O-vacancy–2H complex near the interface of an orthorhombic Hf0.5Zr0.5O2(100) layer on amorphous SiO2, 0.6 Å from interface 1 on the amorphous SiO2 side
functional: HSE06
remark: one site in one model
net spin moment (charge state +1): 1 μB
largest Hirshfeld spin of one atom, on Zr (charge state +1): 0.37 μB

silicon monovacancy near the interface of Al2O3 with the (001) face of silicon, 4.6 Å into the Si from interface 2, the lower (001) face of Si against Al2O3, at a site bonded to 4 Si
functional: HSE06
remark: one site in one model
net spin moment (charge state 0): 0.00 μB
shortest distance across the vacancy, Si-Si (charge state 0): 2.71 Å

one P atom on free-standing monolayer h-BN with a four-atom hole (one N and its three neighbours), in its deepest site
functional: rev-vdW-DF2 on r²SCAN+rVV10 geometries
remark: bonds of the sheet break open
net spin moment: 1 μB

interstitial H near the HfO2/InAs(001) interface, the InAs being In-terminated, 1.8 Å into the InAs from interface 1, the upper cation-terminated (001) face of InAs against HfO2, bonded to 1 O at charge +1, bonded to 1 In at charge -1
functional: HSE06
remark: one site in one model; its depth differs with its charge
net spin moment (charge state +1): 0.00 μB
length of the H atom's shortest bond, to O (charge state +1): 0.988 Å
intrinsic atomic orbital (IAO) charge of the H atom (charge state +1): 0.36 e

Al at the Ga site near the interface of pseudomorphic Al0.25Ga0.75N on a GaN(0001) substrate, depth 1.6 Å in GaN, interface 2 = N-polar (000-1) GaN meeting Al0.25Ga0.75N, 4 N nearest neighbours
functional: HSE06
remark: one site in one model
net spin moment (charge state 0): 0.00 μB
length of the Al atom's shortest bond, to N (charge state 0): 1.895 Å
intrinsic atomic orbital (IAO) charge of the Al atom (charge state 0): 1.08 e

O vacancy close to the Si(001)/HfSiO4 interface, depth 1.2 Å in the amorphous HfSiO4 from interface 2, the bottom (001) face of Si against HfSiO4, site with 1 Hf + 1 Si neighbours
functional: HSE06
remark: one site in one model
net spin moment (charge state +2): 0.00 μB
shortest distance across the vacancy, Si-Hf (charge state +2): 4.67 Å

a Ga dangling bond (backed by three N) with Si in place of the Ga near the interface of Si3N4 on the polar faces of Al0.25Ga0.75N, 0.6 Å into the Al0.25Ga0.75N from interface 1, the metal face, (0001), of Al0.25Ga0.75N against Si3N4
functional: HSE06
remark: one site in one model
net spin moment (charge state +1): 1 μB
length of the Si atom's shortest bond, to N (charge state +1): 1.777 Å
intrinsic atomic orbital (IAO) charge of the Si atom (charge state +1): 1.08 e
largest Hirshfeld spin of one atom, on Si (charge state +1): 0.55 μB

V_O near the a-SiO2/β-Ga2O3(010) interface, 3.1 Å from interface 1 in a-SiO2, coordinated by 2 Si
functional: HSE06
remark: one site in one model
net spin moment (charge state +1): 1 μB
shortest distance across the vacancy, Si-Si (charge state +1): 2.76 Å
largest Hirshfeld spin of one atom, on Si (charge state +1): 0.34 μB

one argon atom on suspended defect-free monolayer 1H-WSe2, translocation transition state
functional: RPBE-D3(0) on r²SCAN+rVV10 geometries
remark: bonds of the sheet break open; new bonds form within the sheet
net spin moment: 2 μB

an O vacancy with added NH near the interface of amorphous Al2O3 on amorphous InGaZnO4, 6.4 Å into the amorphous InGaZnO4 from interface 1
functional: HSE06
remark: one site in one model; the passivant doesn't stay bonded at the defect; its depth differs with its charge
net spin moment (charge state +5): 1 μB
largest Hirshfeld spin of one atom, on N (charge state +5): 0.46 μB

Al on Si's site near the interface of SiO2 on the polar faces of 4H-SiC, 0.6 Å into the 4H-SiC from interface 1, the Si face, (0001), of 4H-SiC against SiO2, at a site bonded to 3 C + 1 O
functional: HSE06
remark: one site in one model
net spin moment (charge state 0): 1 μB
length of the Al atom's shortest bond, to O (charge state 0): 1.738 Å
intrinsic atomic orbital (IAO) charge of the Al atom (charge state 0): 0.98 e
largest Hirshfeld spin of one atom, on C (charge state 0): 0.29 μB

As on Si's site near the interface of SiO2 on Si3N4, 1.1 Å into the amorphous SiO2 from interface 2, at a site bonded to 1 N + 3 O
functional: HSE06
remark: one site in one model
net spin moment (charge state -1): 0.00 μB
length of the As atom's shortest bond, to O (charge state -1): 1.802 Å
intrinsic atomic orbital (IAO) charge of the As atom (charge state -1): 1.23 e

interstitial hydrogen near the interface of SiO2 with Si0.75Ge0.25(110) pseudomorphically strained to Si, 0.4 Å deep in the amorphous SiO2 measured from interface #1, number of Si bonds 1 for charge +1 e and 1 for charge -1 e
functional: HSE06
remark: one site in one model
net spin moment (charge state +1): 0.00 μB
length of the H atom's shortest bond, to Si (charge state +1): 1.473 Å
intrinsic atomic orbital (IAO) charge of the H atom (charge state +1): -0.09 e

one Se atom on free-standing monolayer h-BN with a four-atom hole (one N and its three neighbours), landing-site geometry
functional: RPBE-D3(0) on r²SCAN+rVV10 geometries
remark: bonds of the sheet break open
net spin moment: 0.00 μB
size of the largest atomic moment that opposes the main one (in its PAW sphere): 0.35 μB
size of the largest atomic moment (in its PAW sphere): 0.46 μB

O vacancy with added 2 Cl near the interface of SiO2 on Si(001) (model 2), 0.8 Å from interface 1 on the Si side
functional: HSE06
remark: one site in one model
net spin moment (charge state +1): 1 μB
largest Hirshfeld spin of one atom, on Si (charge state +1): 0.52 μB

interstitial Zn near a-SiO2 on a-InGaZnO4, model 2, 0.7 Å deep in the amorphous SiO2 measured from interface #1, number of O bonds 4 for charge +2 e and 4 for charge 0 e
functional: HSE06
remark: one site in one model
net spin moment (charge state +1): 1 μB
length of the Zn atom's shortest bond, to O (charge state +1): 1.991 Å
intrinsic atomic orbital (IAO) charge of the Zn atom (charge state +1): 1.55 e
largest Hirshfeld spin of one atom, on In (charge state +1): 0.47 μB

Si on Ga's site with added H near the interface of Al2O3 on cation-terminated In0.5Ga0.5As(001), 3.7 Å inside In0.5Ga0.5As from interface 1, the cation-terminated top In0.5Ga0.5As (001) surface capped by Al2O3
functional: HSE06
remark: one site in one model; the passivant doesn't stay bonded at the defect
net spin moment (charge state +2): 0.00 μB

Ga vacancy containing extra H near the interface of amorphous HfO2 on amorphous InGaZnO4, 1.0 Å from interface 1 on the amorphous InGaZnO4 side
functional: HSE06
remark: one site in one model
net spin moment (charge state +2): 0.00 μB
length of the H atom's shortest bond, to O (charge state +2): 0.961 Å
intrinsic atomic orbital (IAO) charge of the H atom (charge state +2): 0.38 e

scandium substituting for hafnium near the interface of amorphous HfO2 on amorphous SiO2, 0.0 Å from interface 2 in a-HfO2, coordinated by 7 O
functional: HSE06
remark: one site in one model
net spin moment (charge state +1): 0.00 μB
length of the Sc atom's shortest bond, to O (charge state +1): 1.986 Å
intrinsic atomic orbital (IAO) charge of the Sc atom (charge state +1): 1.47 e

O interstitial near the amorphous HfO2/amorphous InGa3Zn2O8 interface, in a-InGa3Zn2O8, 0.3 Å from interface 1, nearest neighbours 1 O + 2 Zn (q = +1) and 2 Hf + 2 Zn (q = -2)
functional: HSE06
remark: one site in one model
net spin moment (charge state 0): 0.00 μB
length of the O atom's shortest bond, to O (charge state 0): 1.434 Å
intrinsic atomic orbital (IAO) charge of the O atom (charge state 0): -0.59 e

V_O defect in the interface region of Al2SiO5 on GaN(0001), at 5.0 Å from interface 1 into amorphous Al2SiO5 (GaN (0001), Ga face, against Al2SiO5), site bonded to 2 Al plus 1 Si
functional: HSE06
remark: one site in one model
net spin moment (charge state +2): 0.00 μB
shortest distance across the vacancy, Al-Al (charge state +2): 4.64 Å

O vacancy close to the Ge(001)/Al2O3 interface, 6.0 Å inside amorphous Al2O3 from interface 1 between Al2O3 and the upper (001) surface of Ge, 3-fold Al-coordinated site
functional: HSE06
remark: one site in one model
net spin moment (charge state +2): 0.00 μB
shortest distance across the vacancy, Al-Al (charge state +2): 4.06 Å

interstitial O near the interface of amorphous Al2O3 on amorphous SiO2, 5.5 Å into the amorphous Al2O3 from interface 2, bonded to 1 O at charge +2, bonded to 2 Al at charge -2
functional: HSE06
remark: one site in one model
net spin moment (charge state 0): 0.00 μB
length of the O atom's shortest bond, to O (charge state 0): 1.452 Å
intrinsic atomic orbital (IAO) charge of the O atom (charge state 0): -0.47 e

interstitial O near the interface of amorphous Al2O3 on amorphous In3GaZn2O8, 2.2 Å into the amorphous Al2O3 from interface 1, bonded to 1 Al + 1 In + 1 O at charge +2, bonded to 2 Al + 1 In at charge -2
functional: HSE06
remark: one site in one model
net spin moment (charge state +1): 1 μB
length of the O atom's shortest bond, to O (charge state +1): 1.302 Å
intrinsic atomic orbital (IAO) charge of the O atom (charge state +1): -0.22 e
largest Hirshfeld spin of one atom, on O (charge state +1): 0.53 μB